DFT results

Within r2SCAN, monoclinic BaZn3Ga2 (No. 12) is found to have an absorption cross section per unit volume of a small sphere in water from 400 to 700 nm of 9.6 μm²/μm³ and an absorption cross section per unit volume of a small sphere in water from 700 to 1350 nm of 4.0 μm²/μm³.
Within r2SCAN, CaMgAg4Ga2 (R-3m) is found to have an absorption cross section per unit volume of a small sphere in water from 400 to 700 nm of 21 μm²/μm³ and an absorption cross section per unit volume of a small sphere in water from 700 to 1350 nm of 3.8 μm²/μm³.
tetragonal TaW4Mo5 (No. 123) was studied in r2SCAN, where its absorption cross section per unit volume of a small sphere in water from 400 to 700 nm equals 10 μm²/μm³ and its absorption cross section per unit volume of a small sphere in water from 700 to 1350 nm equals 4.1 μm²/μm³.
Within r2SCAN, orthorhombic Hf3GeB (No. 63) is found to have an absorption cross section per unit volume of a small sphere in water from 400 to 700 nm of 16 μm²/μm³ and an absorption cross section per unit volume of a small sphere in water from 700 to 1350 nm of 6.2 μm²/μm³.